Simulation summary

trigonal HfNb3CN3 (space group P3m1) / SevenNet-l3i5 (machine-learned potential) (remark: without LO-TO splitting) / highest Γ-point phonon frequency: 758 cm⁻¹
Li2Ga2SSe3 (space group C2) / SevenNet-0 (machine-learned potential) (remark: without LO-TO splitting) / highest Γ-point phonon frequency: 305 cm⁻¹
La3SbBiAs (space group C2/c), at 1.5 GPa / DFT (PBEsol) (remark: without LO-TO splitting) / highest Γ-point phonon frequency: 154 cm⁻¹
triclinic ordered Zn1.5Cd0.5GaPN4 (space group P1) / PET-MAD-S 1.6 (machine-learned potential) (remark: without LO-TO splitting) / highest Γ-point phonon frequency: 935 cm⁻¹